When Sr₃NiZn₃ (space group C2/m) is calculated with DFT (r2SCAN), the electron occupation of the 3d subshell per nickel atom is 9.2, the centre of gravity of the occupied Ni 3d states with respect to the Fermi energy is -1.46 eV, the electron occupation of the 3d subshell per zinc atom is 10 and the centre of gravity of the occupied Zn 3d states with respect to the Fermi energy is -7.31 eV.

When BTe (space group R3̄m) is calculated with r2SCAN+rVV10, the electron occupation of the 2p subshell per boron atom is 2.5, the electron occupation of the 5s subshell per tellurium atom is 1.6, the DOS-weighted average of E − E_VBM over occupied Te 5s states is -11.60 eV, the electron occupation of the 5p subshell per tellurium atom is 3.8 and the DOS-weighted average of E − E_VBM over occupied Te 5p states is -3.60 eV.

We ran DFT (r2SCAN) on La₄Ni₃RuSi₄ (space group P4̄m2) and found that its electron occupation of the 5d subshell per lanthanum atom is 2.4, its centre of gravity of the occupied La 5d states with respect to the Fermi energy is -2.18 eV, its electron occupation of the 4f subshell per lanthanum atom is 0.2, its centre of gravity of the occupied La 4f states with respect to the Fermi energy is -2.00 eV, its electron occupation of the 3d subshell per nickel atom is 8.8 and its centre of gravity of the occupied Ni 3d states with respect to the Fermi energy is -2.40 eV.

When C₇H₄INO₄ (space group P2₁/c) is calculated with r2SCAN+rVV10, the electron occupation of the 2p subshell per carbon atom is 2.5, the DOS-weighted average of E − E_VBM over occupied C 2p states is -5.29 eV, the electron occupation of the 1s subshell per hydrogen atom is 0.6, the DOS-weighted average of E − E_VBM over occupied H 1s states is -6.52 eV, the electron occupation of the 2p subshell per oxygen atom is 4.4 and the DOS-weighted average of E − E_VBM over occupied O 2p states is -4.26 eV.

When Sr₂AlGe₃ (space group Pnma) is calculated with DFT (r2SCAN), the electron occupation of the 3p subshell per aluminum atom is 2.0, the centre of gravity of the occupied Al 3p states with respect to the Fermi energy is -3.95 eV, the electron occupation of the 4s subshell per germanium atom is 1.5, the centre of gravity of the occupied Ge 4s states with respect to the Fermi energy is -8.40 eV, the electron occupation of the 4p subshell per germanium atom is 3.4 and the centre of gravity of the occupied Ge 4p states with respect to the Fermi energy is -2.38 eV.

We ran DFT (r2SCAN) on PtCu₂Sn₈ (space group C2/m) and found that its electron occupation of the 5p subshell per tin atom is 2.6 and its centre of gravity of the occupied Sn 5p states with respect to the Fermi energy is -3.17 eV.

We ran DFT (r2SCAN) on MnIrGa (space group P6̄2m) and found that its electron occupation of the 3d subshell per manganese atom is 5.5, its centre of gravity of the occupied Mn 3d states with respect to the Fermi energy is -2.94 eV, its electron occupation of the 5d subshell per iridium atom is 8.1, its centre of gravity of the occupied Ir 5d states with respect to the Fermi energy is -2.93 eV, its electron occupation of the 4s subshell per gallium atom is 1.2 and its centre of gravity of the occupied Ga 4s states with respect to the Fermi energy is -7.18 eV.

When MgMn₂O₄ (space group Imma) is calculated with r2SCAN+U, the electron occupation of the 3d subshell per manganese atom is 5.0, the DOS-weighted average of E − E_VBM over occupied Mn 3d states is -3.66 eV, the electron occupation of the 2p subshell per oxygen atom is 5.2 and the DOS-weighted average of E − E_VBM over occupied O 2p states is -3.79 eV.

When Mg₂Ni₃P (space group P6₃/mmc) is calculated with DFT (r2SCAN), the electron occupation of the 3d subshell per nickel atom is 8.9, the centre of gravity of the occupied Ni 3d states with respect to the Fermi energy is -2.10 eV, the electron occupation of the 3p subshell per phosphorus atom is 4.1 and the centre of gravity of the occupied P 3p states with respect to the Fermi energy is -5.21 eV.

We ran r2SCAN+rVV10 on Ba₂H₂O (space group Ibam) and found that its electron occupation of the 5p subshell per barium atom is 6.0, its DOS-weighted average of E − E_VBM over occupied Ba 5p states is -11.06 eV, its electron occupation of the 2p subshell per oxygen atom is 5.5, its DOS-weighted average of E − E_VBM over occupied O 2p states is -0.87 eV, its electron occupation of the 1s subshell per hydrogen atom is 1.7 and its DOS-weighted average of E − E_VBM over occupied H 1s states is -0.77 eV.

When YRh3P (space group I4mm) is calculated with DFT (r2SCAN), the electron occupation of the 4d subshell per yttrium atom is 1.9, the centre of gravity of the occupied Y 4d states with respect to the Fermi energy is -2.59 eV, the electron occupation of the 4d subshell per rhodium atom is 8.3, the centre of gravity of the occupied Rh 4d states with respect to the Fermi energy is -2.54 eV, the electron occupation of the 3p subshell per phosphorus atom is 3.3 and the centre of gravity of the occupied P 3p states with respect to the Fermi energy is -5.17 eV.

We ran DFT (r2SCAN) on KGe₃SbO₉ (space group P6̄c2) and found that its electron occupation of the 3p subshell per potassium atom is 6.0, its DOS-weighted average of E − E_VBM over occupied K 3p states is -10.60 eV, its electron occupation of the 4s subshell per germanium atom is 0.5, its DOS-weighted average of E − E_VBM over occupied Ge 4s states is -7.29 eV, its electron occupation of the 4p subshell per germanium atom is 1.0 and its DOS-weighted average of E − E_VBM over occupied Ge 4p states is -3.96 eV.